Within DFT (r2SCAN), the (010) surface of ZnGeAsP (Cc) (another cut) is found to have a surface energy of 0.80 J m-2.

monoclinic F4InTb(001) surface (No. 8) was studied in DFT (r2SCAN), where its surface energy equals 0.03 J m-2.

Within DFT (r2SCAN), the (211) surface of Na4Tl4Al6Si6O24BrF (P23) is found to have a surface energy of 0.99 J m-2.

Within DFT (r2SCAN), tetragonal InLiPb2(111) surface (No. 123) is found to have a surface energy of 0.35 J m-2.

cubic PbTeTi6(321) surface (No. 200) was studied in r²SCAN+rVV10, where its surface energy equals 1.75 J m-2.

CrB-type tantalum monoboride(111) surface was studied in DFT (r2SCAN), where its surface energy equals 3.31 J m-2.

trigonal Bi2Sb(02-21) surface (No. 164) was studied in r²SCAN+rVV10 (remark: perhaps lowered by a distortion), where its surface energy equals 0.47 J m-2.

Within r²SCAN+rVV10, monoclinic Ge5P6Se5(001) surface (No. 6) is found to have a surface energy of 0.21 J m-2.

The (10-13) surface of Ca3Mg6SnGeSi3 (P63) was studied in DFT (r2SCAN) (remark: may be polar), where its surface energy equals 0.96 J m-2.

Within r²SCAN+rVV10, cubic SSeTh(111) surface (No. 216) is found to have a surface energy of 0.61 J m-2.

Within DFT (r2SCAN), the (10-10) surface of OsB (P-6m2) is found to have a surface energy of 3.16 J m-2.

monoclinic FeKMn2O6(001) surface (No. 12) was studied in r²SCAN+U, where its surface energy equals 0.38 J m-2.